| crystal | space group | functional | result |
|---|---|---|---|
| Ta4Al5 | I4/mmm | DFT-r2SCAN | interband ε2 (0.5 eV) 67; interband ε2 (0.75 eV) 52; interband ε2 (1 eV) 43; interband ε2 (1.25 eV) 29; interband ε2 (1.5 eV) 25; interband ε2 (2 eV) 17 |
| Sc2Ni6C | P4/mmm | DFT-r2SCAN | interband ε2 (3 eV) 14; interband ε2 (5 eV) 8.9 |
| Y8GeP3Te3 | R-3m | r²SCAN+rVV10 | interband ε2 (0.5 eV) 30; interband ε2 (0.75 eV) 13; interband ε2 (1 eV) 5.9; interband ε2 (1.25 eV) 4.0; interband ε2 (1.5 eV) 5.5; interband ε2 (2 eV) 6.6 |
| Sc3NiIr2Sn3 | P-62m | DFT-r2SCAN | interband ε2 (0.5 eV) 35; interband ε2 (0.75 eV) 17; interband ε2 (1 eV) 15; interband ε2 (1.25 eV) 26; interband ε2 (1.5 eV) 30; interband ε2 (2 eV) 19 |
| La2Ni4Ge3Sb | P-4m2 | DFT-r2SCAN | interband ε2 (0.5 eV) 61; interband ε2 (0.75 eV) 33; interband ε2 (1 eV) 22; interband ε2 (1.25 eV) 20; interband ε2 (1.5 eV) 15; interband ε2 (2 eV) 14 |
| Y6Pd13Ga4 | Im-3m | DFT-r2SCAN | interband ε2 (0.5 eV) 69; interband ε2 (0.75 eV) 62; interband ε2 (1 eV) 58; interband ε2 (1.25 eV) 24; interband ε2 (1.5 eV) 19; interband ε2 (2 eV) 14 |
| La2ScSnC | P4/mmm | DFT-r2SCAN | interband ε2 (0.5 eV) 13; interband ε2 (0.75 eV) 21; interband ε2 (1 eV) 20; interband ε2 (1.25 eV) 19; interband ε2 (1.5 eV) 16; interband ε2 (2 eV) 16 |
| NiRh2 | Immm | DFT-r2SCAN | interband ε2 (0.5 eV) 201; interband ε2 (0.75 eV) 108; interband ε2 (1 eV) 74; interband ε2 (1.25 eV) 63; interband ε2 (1.5 eV) 53; interband ε2 (2 eV) 31 |
| HfAl2Si | Cmcm | DFT-r2SCAN | interband ε2 (0.5 eV) 16; interband ε2 (0.75 eV) 23; interband ε2 (1 eV) 36; interband ε2 (1.25 eV) 41; interband ε2 (1.5 eV) 48; interband ε2 (2 eV) 37 |
| BaAg6In6 | Immm | DFT-r2SCAN | interband ε2 (0.5 eV) 88; interband ε2 (0.75 eV) 69; interband ε2 (1 eV) 61; interband ε2 (1.25 eV) 48; interband ε2 (1.5 eV) 37; interband ε2 (2 eV) 22 |
| Ti6PtSe2 | P-62m | DFT-r2SCAN | interband ε2 (3 eV) 17; interband ε2 (5 eV) 6.7 |
| Ta5Mn | P4/mmm | DFT-r2SCAN | interband ε2 (0.5 eV) 87; interband ε2 (0.75 eV) 37; interband ε2 (1 eV) 20; interband ε2 (1.25 eV) 21; interband ε2 (1.5 eV) 25; interband ε2 (2 eV) 22 |
| Nb8Au | I4/mmm | DFT-r2SCAN | interband ε2 (0.5 eV) 145; interband ε2 (0.75 eV) 85; interband ε2 (1 eV) 67; interband ε2 (1.25 eV) 50; interband ε2 (1.5 eV) 37; interband ε2 (2 eV) 24 |
| Ni3RhTe8 | C2/m | r²SCAN+rVV10 | interband ε2 (3 eV) 9.0; interband ε2 (5 eV) 5.5 |
| EuMnBi2 | I4/mmm | r²SCAN+rVV10 | interband ε2 (3 eV) 13; interband ε2 (5 eV) 8.9 |
| Mg2Au3Ga | P-3m1 | DFT-r2SCAN | interband ε2 (3 eV) 5.5; interband ε2 (5 eV) 3.3 |
| Cr2FeIr | Immm | DFT-r2SCAN | interband ε2 (0.5 eV) 53; interband ε2 (0.75 eV) 53; interband ε2 (1 eV) 45; interband ε2 (1.25 eV) 40; interband ε2 (1.5 eV) 40; interband ε2 (2 eV) 31 |
| ordered Ba0.8Sr0.2Ag | P4/mmm | DFT-r2SCAN | interband ε2 (0.5 eV) 15; interband ε2 (0.75 eV) 4.9; interband ε2 (1 eV) 3.0; interband ε2 (1.25 eV) 3.9; interband ε2 (1.5 eV) 5.6; interband ε2 (2 eV) 6.0 |
| YbHg3 | P63/mmc | DFT-r2SCAN | interband ε2 (3 eV) 6.9; interband ε2 (5 eV) 3.3 |
| TiBiSb | Ima2 | DFT-r2SCAN | interband ε2 (3 eV) 29; interband ε2 (5 eV) 10 |
| rock-salt TmS | - | DFT-r2SCAN | interband ε2 (3 eV) 1.4; interband ε2 (5 eV) 2.5 |
| Ca2Cu2In | C2/c | DFT-r2SCAN | interband ε2 (0.5 eV) 82; interband ε2 (0.75 eV) 50; interband ε2 (1 eV) 31; interband ε2 (1.25 eV) 29; interband ε2 (1.5 eV) 21; interband ε2 (2 eV) 11 |
| Ta2CAs | R3m | DFT-r2SCAN | interband ε2 (0.5 eV) 25; interband ε2 (0.75 eV) 22; interband ε2 (1 eV) 20; interband ε2 (1.25 eV) 19; interband ε2 (1.5 eV) 21; interband ε2 (2 eV) 15 |
| Pd5Pt2Ga3 | C2/m | DFT-r2SCAN | interband ε2 (0.5 eV) 63; interband ε2 (0.75 eV) 56; interband ε2 (1 eV) 49; interband ε2 (1.25 eV) 38; interband ε2 (1.5 eV) 32; interband ε2 (2 eV) 22 |